DFT results

Formula & Symmetry & Theory & DOS near E_F (about ±0.4 eV) [states/eV per atom] \\
\hline
Au1 Ca2 N1 Pt1 & P4/mmm & HSE06 & 0.370 \\